[r2SCAN+rVV10] slab model of the orthorhombic Pca21 ZrO2 (001) surface (free-standing, 6 cation layers), uncapped clean surfaces, c-axis polar, sides named for the polarization inherited from the bulk on cutting (remark: not checked against measurements; the film left that phase as it relaxed, and what it became depends on the search): excess energy per surface area (mean of both faces, relative to the crystal) = 1.888 J/m², energy relative to the bulk monoclinic (P21/c) phase = 559.0 meV per cation, vacuum level at the polarization's positive face minus that at its negative face = 0.00 eV
[r2SCAN on r2SCAN+rVV10 geometries] a free-standing (110) film of 2 cation layers cut from tetragonal (P42/nmc) HfO2, indexed on a 3.6 × 3.6 × 5.2 Å cell, with 2 × (O replaced by 2 F) on each face per 26 Å² cell (remark: not checked against measurements; the film left that phase as it relaxed, and what it became depends on the search): excess energy per surface area (mean of both faces, relative to the crystal and free HF and H2O at 0 K) = -1.688 J/m², energy relative to the bulk monoclinic (P21/c) phase and free HF and H2O at 0 K = -1222.5 meV per cation, magnitude of the difference between its faces' vacuum levels = 0.00 eV
[r2SCAN+rVV10] slab model of the orthorhombic Pca21 Hf0.5Zr0.5O2 (101) surface (free-standing, 8 cation layers), polar along c, alternating Hf/Zr cation planes, lateral lattice relaxed (areas as cut), bare surfaces named after the polarization direction as cut (remark: not checked against measurements; the film left that phase as it relaxed, and what it became depends on the search): excess energy per surface area (mean of both faces, relative to the crystal) = 1.467 J/m², energy relative to the bulk monoclinic (P21/c) phase = 459.8 meV per cation, vacuum level at the polarization's positive face minus that at its negative face = 0.20 eV